Calculated properties

A (100)-oriented surface of iridium silver germanide (IrAgGe2) [Pmn2_1, No. 31] (3.7 Å thick layer) was studied in optB88-vdW, where its work function equals 4.96 eV.
Sc2GeN [R-3m] was studied in optB88-vdW, where its density of states within about 0.4 eV of the Fermi level equals 0.305 states/eV per atom.
A neutral O monovacancy (V_{O}) (site 4 of 4) in sodium molybdenum oxide (NaMoO2) [P-1, No. 2] (32-atom supercell, elemental reference states) was studied in r2SCAN meta-GGA, where its formation energy equals 5.57 eV.
HfZrBi intermetallic [I4mm, No. 107] was studied in HSE06 hybrid DFT, where its density of states within about 0.2 eV of the Fermi level equals 0.753 states/eV per atom and its mean Fermi velocity equals 3.042 10⁵ m/s.
Within r2SCAN meta-GGA, a neutral F interstitial in GaAl3As3Sb [Pmm2] (32-atom cell) is found to have a calculated widest gap near the Fermi level of 1.097 eV and a calculated gap between filled and empty levels of 0.000 eV.
Within HSE06 hybrid DFT, Ru3Co2RhAl6 intermetallic [Cmmm, No. 65] is found to have a formation energy of -0.81 eV/atom.
A neutral Pb-on-Sn antisite (Pb_{Sn}) in strontium lead tin oxide (Sr2PbSnO6) [P2_1/c, No. 14] (calculated in a cell of 40 atoms) was studied in PBE0, where its calculated widest gap near the Fermi level equals 2.695 eV and its calculated gap between filled and empty levels equals 2.695 eV.
Within r2SCAN meta-GGA, a neutral B interstitial defect (B_{i}) in barium titanium indium oxide (Ba3Ti2InO9) [P-3m1, No. 164] (calculated in a cell of 30 atoms) is found to have a density of states within about 0.4 eV of the Fermi level of 0.032 states/eV per atom, a spin polarisation near the Fermi level of 31.58 %, a net spin moment of the cell of 1 μB and a largest spin moment on one atom of 0.465 μB.
A neutral Nb monovacancy (V_{Nb}) in titanium niobium aluminum carbide (Ti5NbAl2C4) [P3m1, No. 156] (48-atom supercell, elemental reference states) was studied in r2SCAN meta-GGA, where its formation energy equals 4.86 eV.
Mg5CrSi6O18 [Imm2, No. 44] (two dopants in close proximity) was studied in HSE06 hybrid DFT, where its lattice constant a equals 8.042 Å, its lattice constant b equals 13.37 Å, its lattice constant c equals 9.146 Å and its shortest distance between the two Cr atoms equals 2.707 Å.
Within optPBE-vdW, VMoCu10 intermetallic [C2/m, No. 12] (remark: doubtful) is found to have a density of states within about 0.4 eV of the Fermi level of 0.786 states/eV per atom, a spin polarisation near the Fermi level of 14.86 % and a largest spin moment on one atom of 1.881 μB.
LiMgPdSn-type MnFeCoSi was studied in PET-OMat-S (machine-learned potential), where its energy of mixing from Mn2CoSi and Fe2CoSi in the F-43m structure equals -16.93 meV/atom.
Within DFT (PBEsol), a Cd-on-Nb substitution (Cd_{Nb}) (5-fold site) in barium niobium oxide (Ba2Nb5O9) [P4/mmm, No. 123] (substitution level 1/10) is found to have a density of states within about 0.4 eV of the Fermi level of 0.189 states/eV per atom.
A (110)-oriented surface of uranium antimonide (USb) [Pm-3m, No. 221] (13.0 Å thick layer) was studied in DFT (PBEsol), where its surface energy equals 0.97 J/m2.
the (100) LaIrGeN surface [P4/nmm, No. 129] (6.0 Å thick layer) was studied in r2SCAN meta-GGA, where its surface energy equals 1.52 J/m2.
Within r2SCAN meta-GGA, a neutral Ca monovacancy (V_{Ca}) (site 2 of 2) in calcium yttrium selenide (Ca4YSe5) [I4/mmm, No. 139] (calculated in a cell of 30 atoms) is found to have a mean outward shift of the defect site's first shell of neighbours of 0.051 Å and a largest shift of a host atom of 0.138 Å.